Calculations on A15 niobium-tin with PBEsol yield a mean density of states in a window of roughly ±0.2 eV centred on E_F of 1.493 states/eV per atom.

Calculations on zirconium monogermanide (Cm) (at 3 GPa) with r2SCAN yield a mean density of states in a window of roughly ±0.2 eV centred on E_F of 0.451 states/eV per atom.

With BEEF-vdW, we obtain for Hf3CN2 (Immm) (on the lattice of Ti3CN2) a mean density of states in a window of roughly ±0.2 eV centred on E_F of 0.218 states/eV per atom.

Calculations on Y3PdCd2 (P4/mmm) with LDA yield a mean density of states in a window of roughly ±0.2 eV centred on E_F of 0.801 states/eV per atom.

Calculations on N2TiY (R-3m) (at the lattice parameters of YHfN2) with r2SCAN yield a mean density of states in a window of roughly ±0.2 eV centred on E_F of 0.389 states/eV per atom and a mean Fermi speed of 4.959 10⁵ m/s.

Calculations on Pt2SSe5Ta (P3m1) (at 1 GPa) with HSE06+D3(BJ) yield a mean density of states in a window of roughly ±0.2 eV centred on E_F of 0.228 states/eV per atom.

With LDA+SOC, we obtain for In5Ti3 (Pmmm) a mean density of states in a window of roughly ±0.2 eV centred on E_F of 0.663 states/eV per atom.

With HSE06, we obtain for N3TaTi2 (R32) a mean density of states in a window of roughly ±0.2 eV centred on E_F of 0.582 states/eV per atom.

Calculations on Cr4TiV (F-43m) with HSE06 yield a mean density of states in a window of roughly ±0.2 eV centred on E_F of 0.426 states/eV per atom, a VRH shear modulus G of 79.58 GPa, a modulus of elasticity (Hill average) of 215.7 GPa, a single-crystal elastic constant C11 of 324.2 GPa, a single-crystal elastic constant C12 of 209.6 GPa and a single-crystal elastic constant C44 of 99.18 GPa.

Calculations on Sn3Se4Te2 (P-3m1) (-1.6% uniaxial strain along [11-20]) with r2SCAN-L yield a mean density of states in a window of roughly ±0.2 eV centred on E_F of 0.177 states/eV per atom.

With LAK, we obtain for AlOSr3 (Pm-3m) a mean density of states in a window of roughly ±0.2 eV centred on E_F of 0.838 states/eV per atom.

With PBEsol+SOC, we obtain for MnNi3Ga2 (P-3m1) (-0.75% biaxial strain in the (0001) plane) a mean density of states in a window of roughly ±0.2 eV centred on E_F of 0.602 states/eV per atom, a maximum atom-resolved spin moment of 3.308 Bohr magnetons and a largest magnitude of the atomic orbital moment μ_L of 0.015 Bohr magnetons.

Calculations on PdPt5 (Cmmm) (under +3% shear between [001] and [100]) with PBEsol yield a mean density of states in a window of roughly ±0.2 eV centred on E_F of 1.748 states/eV per atom, a strain energy E_s of 3.437 meV/atom and a shear component of the stress tensor of 2.530 GPa.

With BEEF-vdW, we obtain for Al2BInSb4 (Amm2) a mean density of states in a window of roughly ±0.2 eV centred on E_F of 0.069 states/eV per atom.

Calculations on EuIO4Sb2 (P4/mmm) with r2SCAN yield a mean density of states in a window of roughly ±0.2 eV centred on E_F of 0.401 states/eV per atom, a spin polarization P close to the Fermi level of 70.76 % and a maximum atom-resolved spin moment of 5.948 Bohr magnetons.

Calculations on B6Mo2Y (P6/mmm) with optB86b-vdW yield a mean density of states in a window of roughly ±0.2 eV centred on E_F of 0.474 states/eV per atom.

Calculations on B4V3 (Immm) with HSE06 yield a mean density of states in a window of roughly ±0.2 eV centred on E_F of 0.291 states/eV per atom.

With optB88-vdW, we obtain for ordered Hf3Te0.5Se1.5 (Amm2) a mean density of states in a window of roughly ±0.2 eV centred on E_F of 0.365 states/eV per atom.

With optB88-vdW, we obtain for iridium monoboride (Pnma) (remark: doubtful) a mean density of states in a window of roughly ±0.2 eV centred on E_F of 0.126 states/eV per atom and a ΔE relative to P4/nmm of -38.99 meV/atom.

With N12, we obtain for CuGe2HfPd (I-4m2) a mean density of states in a window of roughly ±0.2 eV centred on E_F of 0.269 states/eV per atom.

With optB88-vdW, we obtain for MgOSc3 (Pm-3m) (under +4.5% shear between [110] and [001]) a mean density of states in a window of roughly ±0.2 eV centred on E_F of 0.567 states/eV per atom, a strain energy E_s of 8.222 meV/atom and a shear component of the stress tensor of 3.165 GPa.

With rMS-RPBEl, we obtain for Hf3SeTe5 (R3) (at the lattice parameters of Ti3Te5Se) a mean density of states in a window of roughly ±0.2 eV centred on E_F of 0.314 states/eV per atom.

Calculations on TiCu2Al (Fm-3m) (-0.8% biaxial strain in the (001) plane) with HSE06 yield a mean density of states in a window of roughly ±0.2 eV centred on E_F of 0.329 states/eV per atom, a mean Fermi speed of 6.561 10⁵ m/s, a strain energy E_s of 0.665 meV/atom and a mean in-plane stress σ_∥ (positive = tensile) of -0.917 GPa.

With LDA, we obtain for MnPb2 (I4/mcm) a mean density of states in a window of roughly ±0.2 eV centred on E_F of 0.758 states/eV per atom and a maximum atom-resolved spin moment of 3.545 Bohr magnetons.